DFT results

## IrCu$_{11}$ in P$\bar{6}$2m, lattice fixed to that of IrCo$_{11}$
BEEF-vdW results
computed energy gap: 0.00 eV

## Cs2MnFeC6N6 in Fm-3m
DFT-LDA results
max. atomic spin moment m$_{s}$: 4.733 Bohr magnetons

## Sr2ZrBiO6 in P21/c, +1.5% uniaxial strain along [010]
DFT (r2SCAN) results
mean atomic volume: 14.9 Å^3/atom

## CoPd$_{2}$PtSe$_{6}$ in R$\bar{3}$
MACE-MPA-0 (machine-learned potential) results
E$_{form}$: -0.25 eV per atom

## HfTi5Sn4 in P4/m, +1.5% biaxial strain in the (001) plane
hybrid DFT (HSE06) results
N(E) within ~0.2 eV of E$_{F}$: 0.584 states/eV per atom

## BaAg2ZnSb in Imm2
DFT (PBEsol) results
remark: without LO-TO splitting
ω$_{max}$(Γ): 183 cm⁻¹

## CuCr$_{5}$Se$_{8}$ in F$\bar{4}$3m, +2.4% (001) biaxial strain
DFT (PBEsol) results
N(E) within ~0.4 eV of E$_{F}$: 0.290 states/eV per atom
spin polarization ratio near the Fermi energy: 91.64 %
max. atomic spin moment m$_{s}$: 3.300 Bohr magnetons
strain energy per atom: 4.616 meV/atom
half-trace of the in-plane stress tensor (compression negative): 1.579 GPa

## AuZnI₃ in C2/m
vdW-DF results
remark: doubtful: it includes the strain energy of another functional's geometry
E$_{form}$: -0.44 eV per atom

## Pt$_{7}$Al in Fm$\bar{3}$m
MACE-MPA-0 (machine-learned potential) results
v$_{L}$ (polycrystal): 4.288 km s⁻¹
transverse elastic wave velocity in the polycrystal: 1.946 km s⁻¹
Debye temperature from elastic constants: 262.8 K

## Nb$_{2}$WVO$_{8}$ in Cmmm
AM05 results
remark: not the ground state
magnetization M: 0.18 μB/atom

## TiMnPtIn in F-43m
PET-OMat-S (machine-learned potential) results
v$_{L}$ (polycrystal): 4.206 km s⁻¹
transverse elastic wave velocity in the polycrystal: 2.062 km s⁻¹
Debye temperature from elastic constants: 276.3 K

## YSn$_{3}$ in I4/mmm
HISS results
computed energy gap: 0.00 eV